Computed values

The reaction Co(C5H5)* + H2 → CoH(C5H5)* + H* (with that H on an atom that held the fragment) on a-HfO$_2$/O-Co(C$_5$H$_5$)* with 6.7 OH nm⁻², formed via O-H* + CoCp2 → O-Co(C$_5$H$_5$)* + CpH (1.19 nm² supercell, gas pressure 10 Pa) was studied in transition-state theory on ωB97M-V//r²SCAN+rVV10 (remark: not checked against measurements; one patch of a glass that a learned potential made; the precursor's own reaction is doubtful; the product can fall back, so it assumes a further step that takes 1 s; the reference surface relaxed to a lower form; with estimated vibrations), where its log10(r$_{net}$ / s⁻¹) per site at 150 °C, competing reactions neglected equals -16.5, its log10(r$_{net}$ / s⁻¹) per site at 250 °C, competing reactions neglected equals -15.5, its log10(r$_{net}$ / s⁻¹) per site at 350 °C, competing reactions neglected equals -14.9 and its log10(r$_{net}$ / s⁻¹) per site at 450 °C, competing reactions neglected equals -14.5.
Within transition-state theory on rev-vdW-DF2//r²SCAN+rVV10, the reaction [C2H5S]* + Ru(tmm)(CO)3 → [C2H5S]Ru(tmm)(CO)2* + CO (Ru(tmm)(CO)3 = tricarbonyl(trimethylenemethane)ruthenium) at a full inhibitor layer of diethyl disulfide (bound by Et2S2 → 2 C2H5S*; 2.8 per nm²), less one molecule per cell, on clean (100)-oriented TiN surface (1.78 nm² supercell, gas pressure 10 Pa) (remark: not checked against measurements; a higher saddle may lie on the way; from a constrained structure, not a true saddle; other bonds change too; with estimated vibrations) is found to have a log10(r$_{net}$ / s⁻¹) per site at 150 °C, competing reactions neglected of -24.5, a log10(r$_{net}$ / s⁻¹) per site at 250 °C, competing reactions neglected of -20.0 and a log10(r$_{net}$ / s⁻¹) per site at 350 °C, competing reactions neglected of -16.8.
The reaction Si-H* + MoCl5 → Si-MoCl4* + HCl on β-Si$_3$N$_4$(0001) slab with coverages of 6.0 nm⁻² for Si-H and 6.0 nm⁻² for NH (1.50 nm² supercell, gas pressure 10 Pa) was studied in transition-state theory on rev-vdW-DF2//r²SCAN+rVV10 (remark: this method missed its lab check on sticking probabilities; an approximate top, which may be no true saddle; includes a rearrangement of the surface; the adsorbed molecule has a nearly broken bond), where its log10(r$_{net}$ / s⁻¹) per site at 150 °C, competing reactions neglected equals -7.9, its log10(r$_{net}$ / s⁻¹) per site at 250 °C, competing reactions neglected equals -6.5, its log10(r$_{net}$ / s⁻¹) per site at 350 °C, competing reactions neglected equals -5.5 and its log10(r$_{net}$ / s⁻¹) per site at 450 °C, competing reactions neglected equals -4.8.
The reaction Ru(acac)3 → Ru(acac)2* + acac* (Ru(acac)3 = tris(acetylacetonato)ruthenium) at a full inhibitor layer of bis(dimethylamino)dimethylsilane (bound by SiMe2(NMe2)2 → SiC6H17N2* + ½ H2; 1.9 per nm²), less one molecule per cell, on clean Ru(0001) surface (1.57 nm² supercell, gas pressure 10 Pa) was studied in transition-state theory on rev-vdW-DF2//r²SCAN+rVV10 (remark: not checked against measurements; from a constrained structure, not a true saddle; the product can fall back, so it assumes a further step that takes 1 s; the top may be a constrained point on the way into the layer; with estimated vibrations), where its log10(r$_{net}$ / s⁻¹) per site at 150 °C, competing reactions neglected equals -11.4, its log10(r$_{net}$ / s⁻¹) per site at 250 °C, competing reactions neglected equals -10.6 and its log10(r$_{net}$ / s⁻¹) per site at 350 °C, competing reactions neglected equals -10.2.
Within transition-state theory on rev-vdW-DF2//r²SCAN+rVV10, the reaction C4H9S* → C4H9* + S* at a full inhibitor layer of butanethiol (bound by BuSH → C4H9S* + ½ H2; 5.6 per nm²) on clean Cu(110) surface (1.08 nm² supercell) (remark: r2SCAN+rVV10 missed its lab check on layers' densities and losses; a surface atom is also pulled from its site; other bonds change too; the product can fall back, so it assumes a further step that takes 1 s; the products may lie far above their lowest places; with estimated vibrations) is found to have a log10(r$_{net}$ / s⁻¹) per site at 150 °C, competing reactions neglected of -2.9, a log10(r$_{net}$ / s⁻¹) per site at 250 °C, competing reactions neglected of -2.3, a log10(r$_{net}$ / s⁻¹) per site at 350 °C, competing reactions neglected of -2.0 and a log10(r$_{net}$ / s⁻¹) per site at 450 °C, competing reactions neglected of -1.7.
The reaction O-[C3H9Si]* + Ru(EtCp)(NC4H4) → O-Ru(NC4H4)* + [C3H9Si]EtCp (Ru(EtCp)(NC4H4) = (ethylcyclopentadienyl)(pyrrolyl)ruthenium) at a full inhibitor layer of (dimethylamino)trimethylsilane (bound by SiMe3(NMe2) + H* → SiC3H9* + C2H7N; 2.8 per nm²), less one molecule per cell, on amorphous SiO$_2$ surface with an OH density of 4.1 nm⁻² (1.45 nm² supercell, gas pressure 10 Pa) was studied in transition-state theory on optB88-vdW//r²SCAN+rVV10 (remark: not checked against measurements; a higher saddle may lie on the way; from a constrained structure, not a true saddle; one patch of a glass that a learned potential made; the slab has a lower form; with estimated vibrations), where its log10(r$_{net}$ / s⁻¹) per site at 150 °C, competing reactions neglected equals -37.9, its log10(r$_{net}$ / s⁻¹) per site at 250 °C, competing reactions neglected equals -31.0 and its log10(r$_{net}$ / s⁻¹) per site at 350 °C, competing reactions neglected equals -26.4.
Within transition-state theory on optB88-vdW//r²SCAN+rVV10, the reaction HfCp(NMe2)3 → C11H22HfN3* + H* (by C-H scission; HfCp(NMe2)3 = (cyclopentadienyl)tris(dimethylamido)hafnium) at a full inhibitor layer of (dimethylamino)dimethyl(octyl)silane (bound by SiMe2(nOct)(NMe2) → SiC11H26N* + CH3*; 1.3 per nm²), less one molecule per cell, on bare W(110) (1.48 nm² cell, gas at 10 Pa) (remark: not checked against measurements; assumes that the H is carried off; the inhibitors move aside, over an unknown barrier; with estimated vibrations) is found to have a log10(r$_{net}$ / s⁻¹) per site at 150 °C, competing reactions neglected of 3.9, a log10(r$_{net}$ / s⁻¹) per site at 250 °C, competing reactions neglected of 4.0 and a log10(r$_{net}$ / s⁻¹) per site at 350 °C, competing reactions neglected of 3.0.
Within transition-state theory on HSE06-D3(BJ)//r²SCAN+rVV10, the reaction Mo(NtBu)2(NMe2)* + H2 → MoH(NtBu)2* + HNMe2 (with further changes of bonds) on a-TiO$_2$ (4.1 OH/nm²) after the reaction O-H* + Mo(NtBu)2(NMe2)2 → O-Mo(NtBu)2(NMe2)* + HNMe2 (1.46 nm² supercell, gas pressure 10 Pa) (remark: not checked against measurements; one patch of a glass that a learned potential made; other bonds change too; the precursor's own reaction is doubtful) is found to have a log10(r$_{net}$ / s⁻¹) per site at 150 °C, competing reactions neglected of -0.6, a log10(r$_{net}$ / s⁻¹) per site at 250 °C, competing reactions neglected of -0.1, a log10(r$_{net}$ / s⁻¹) per site at 350 °C, competing reactions neglected of 0.2 and a log10(r$_{net}$ / s⁻¹) per site at 450 °C, competing reactions neglected of 0.4.